Computed values

CaCu8As4 (I4/m) / optPBE-vdW (remark: doubtful: it includes the strain energy of another functional's geometry) / heat of formation: -0.13 eV atom⁻¹
K2AgAuS2 (Amm2) / r²SCAN+SOC / mean atomic volume: 25.4 Å³/atom